Simulation summary

GaBNP (space group No. 187) by PBE+D4 → average volume per atom 14.5 Å3/atom
Mg4ZrSiO8 (space group C2/m) by PBE → conduction-band effective mass 0.44 m₀
VNbCN (space group No. 156) by PBEsol → average volume per atom 9.9 Å3/atom
Zr<sub>4</sub>Al<sub>2</sub>CN (space group No. 164) by PBE → ΔH<sub>f</sub> -0.92 eV atom⁻¹
SnZn<sub>2</sub>PSb (space group No. 99) by LDA → average volume per atom 23.1 Å3/atom
MgFeV<sub>2</sub>O<sub>6</sub> (space group No. 1) by r2SCAN → magnetic moment 0.20 Bohr magnetons per atom
Fe2PtCo (space group Pmmm) by SevenNet-l3i5 (machine-learned potential) → arithmetic mean of the Voigt and Reuss shear moduli 87.80 GPa, Hill-averaged Young's modulus 235.6 GPa, Poisson's ratio ν<sub>H</sub> in the Hill approximation 0.342, polycrystalline P-wave velocity 5.466 km s⁻¹, transverse elastic wave velocity in the polycrystal 2.681 km s⁻¹, elastic Debye temperature θ<sub>D</sub> 387.0 K
SnSi3O8 (space group P-4m2), at 6 GPa by HSE06@PBE → calculated E<sub>g</sub> (direct) 5.649 eV